First-principles data

r2SCAN run on trigonal Ga₂InN₆Sc₃ (space group No. 156), -3.6% (0001) biaxial strain, out-of-plane dimension fixed finished: average in-plane stress (tensile positive) = -23.44 GPa